TiSi₂ [Cmcm, No. 63], C49 structure, axes a < c < b, uniaxial tension along [001], other stresses relaxed
functional: r2SCAN
remark: past the first instability in r2SCAN
true tensile stress at 15% strain: 26.3 GPa
true tensile stress at 17.5% strain: 27.7 GPa
true tensile stress at 20% strain: 28.8 GPa
true tensile stress at 22.5% strain: 28.5 GPa

Ru [Fm-3m], under a constant hydrostatic pressure of 4 GPa, in tension along [100], other stresses relaxed, stress and strain counted from the hydrostatic state
functional: PBEsol
remark: past the first instability in r2SCAN
true tensile stress at 7.5% strain: 26.4 GPa
true tensile stress at 10% strain: 34.0 GPa
true tensile stress at 12.5% strain: 40.7 GPa
true tensile stress at 15% strain: 46.3 GPa
true tensile stress at 17.5% strain: 50.4 GPa
true tensile stress at 20% strain: 53.1 GPa

ZrB₂ [P6/mmm, No. 191], AlB₂-type crystal, [21̄1̄0] tensile test, cell otherwise free to relax
functional: PBEsol
remark: past the first instability in r2SCAN
true tensile stress at 27.5% strain: 63.0 GPa
true tensile stress at 30% strain: 62.6 GPa
true tensile stress at 32.5% strain: 61.6 GPa

ScN [Fm3̄m, No. 225], under uniaxial tension along [111], all other stress components relaxed
functional: PBEsol
remark: past the first instability in r2SCAN
true tensile stress at 40% strain: 88.0 GPa
true tensile stress at 42.5% strain: 87.7 GPa
true tensile stress at 45% strain: 87.3 GPa
true tensile stress at 47.5% strain: 85.9 GPa

BeCu [Pm3̄m, No. 221], under uniaxial tension along [111], all other stress components relaxed
functional: PBEsol
remark: past the first instability in r2SCAN
true tensile stress at 27.5% strain: 26.8 GPa
true tensile stress at 30% strain: 26.1 GPa

GaSb [F4̄3m, No. 216], under uniaxial tension along [221], all other stress components relaxed
functional: r2SCAN
true tensile stress at 1% strain: 0.93 GPa
true tensile stress at 2.5% strain: 2.28 GPa
true tensile stress at 5% strain: 4.32 GPa
true tensile stress at 7.5% strain: 6.02 GPa
true tensile stress at 10% strain: 7.40 GPa
true tensile stress at 12.5% strain: 8.51 GPa

InP [P6₃mc, No. 186], wurtzite-type, stretched along [21̄1̄0] with transverse and shear stresses relaxed to zero
functional: r2SCAN
true tensile stress at 15% strain: 9.49 GPa
true tensile stress at 17.5% strain: 10.2 GPa
true tensile stress at 20% strain: 10.7 GPa
true tensile stress at 22.5% strain: 11.1 GPa
true tensile stress at 25% strain: 11.3 GPa
true tensile stress at 27.5% strain: 11.3 GPa

Cu3Sn [Pmmn], D0a structure, axes b < c < a, in tension along [001], other stresses relaxed
functional: PBEsol
true tensile stress at 1% strain: 0.79 GPa
true tensile stress at 2.5% strain: 1.76 GPa
true tensile stress at 5% strain: 3.44 GPa
true tensile stress at 7.5% strain: 4.91 GPa
true tensile stress at 10% strain: 5.73 GPa
true tensile stress at 12.5% strain: 6.22 GPa

ZnO [P6₃mc, No. 186], wurtzite phase, tensile loading in the [21̄1̄0] direction under 4 GPa constant confining pressure, remaining stresses relaxed, stress and strain measured from the hydrostatically compressed state
functional: r2SCAN
true tensile stress at 1% strain: 1.12 GPa
true tensile stress at 2.5% strain: 2.73 GPa
true tensile stress at 5% strain: 5.23 GPa
true tensile stress at 7.5% strain: 7.64 GPa
true tensile stress at 10% strain: 9.82 GPa
true tensile stress at 12.5% strain: 11.7 GPa

ZrS2 [P-3m1], 1T polytype, in tension along [0001], other stresses relaxed
functional: r²SCAN+rVV10
true tensile stress at 12.5% strain: 1.45 GPa
true tensile stress at 15% strain: 1.38 GPa

Co [P6₃/mmc, No. 194], one-dimensional strain normal to (112̄0), laterally clamped
functional: RPBE
remark: past the first instability in PBEsol
true tensile stress at 29.2% strain: 25.0 GPa
true tensile stress at 30% strain: 25.3 GPa
true tensile stress at 31.5% strain: 25.8 GPa
true tensile stress at 33% strain: 26.2 GPa
true tensile stress at 36% strain: 26.8 GPa
true tensile stress at 39% strain: 27.2 GPa

SnO₂ [P4₂/mnm, No. 136], rutile type, tensile loading in the [001] direction, transverse and shear stresses relaxed
functional: r2SCAN
true tensile stress at 1% strain: 3.21 GPa
true tensile stress at 2.5% strain: 7.60 GPa
true tensile stress at 5% strain: 14.1 GPa
true tensile stress at 7.5% strain: 19.6 GPa
true tensile stress at 10% strain: 24.1 GPa
true tensile stress at 12.5% strain: 27.7 GPa